Calculated properties

* TaNb2Co8Al in R3m, spins ferromagnetic: DFT (LDA) (remark: doubtful) magnetic moment per atom 0.00 Bohr magnetons per atom
* Cu8Ga in I4/mmm: GFN1-xTB (tight binding) shear modulus (VRH average) 8.11 GPa, E_VRH 23.28 GPa, C11 66.50 GPa, C12 54.25 GPa, C13 59.31 GPa, C33 68.85 GPa
* Bi4S7Sn in Cm: rev-vdW-DF2 formation enthalpy -0.48 eV per atom
* AlCr4CuSe8 in F-43m, +2% [110] uniaxial strain, lateral dimensions fixed: DFT-HSE06 magnetic moment per atom 0.86 Bohr magnetons per atom
* CuGe4Lu2Rh in Amm2, -2% uniaxial deformation along [010]: MACE-MPA-0 (machine-learned potential) strain energy per atom 0.504 meV/atom, σ_uniaxial (tensile > 0) -0.489 GPa
* Na2CuSbS4 in I-42m: rMS-RPBEl (remark: doubtful: it includes the strain energy of another functional's geometry) formation enthalpy -0.48 eV per atom
* C5FeO5 in C2/c, +1.2% (100) biaxial strain: r2SCAN+D3(BJ) strain energy per atom 0.276 meV/atom, mean in-plane stress σ∥ (positive = tensile) 0.229 GPa
* Co4Cu5 in I4/mmm: DFT-PBEsol magnetic moment per atom 0.67 Bohr magnetons per atom
* NiPdRu2Sn4Ta4 in I-4: DFT-PBEsol hole effective mass (harmonic mean over directions) 0.549 m₀
* LuAsO4 in I41/a: DFT-r2SCAN formation enthalpy -2.61 eV per atom
* Mn2Zn3Zr in P4/mmm: N12 magnetic moment per atom 0.00 Bohr magnetons per atom
* NbIr2 in P6/mmm: DFT-r2SCAN C13 157.1 GPa, C44 61.58 GPa, VRH Poisson's ratio 0.389, polycrystalline longitudinal sound velocity 4.787 km s⁻¹, aggregate shear-wave velocity VS 2.039 km s⁻¹, ΘD (elastic) 274.9 K